Simulation summary

am-In2O3, O atom (bonded to 4 In; 3.35 Å from the defect) at an O vacancy holding one H (charge -1; as H on metal; the missing O was bonded to 3 In; nearest metals In at 1.8 Å, In at 1.9 Å, In at 2.2 Å, In at 3.5 Å and In at 3.5 Å) by DFT (r2SCAN) (remark: not checked against measurements; a learned potential made the glass; it may ionize in a larger cell; metals trap two of the electrons, and in HSE06 such forms are almost never as stable as charge +1; without the cell's charged background, about 0.2 eV higher per unit of positive charge; with the core hole its sign may differ) -> initial-state O 1s binding-energy shift (relative to its element's mean in the defect-free film) 0.32 eV, initial-state O 1s binding-energy shift (relative to the same atom without the defect) 0.18 eV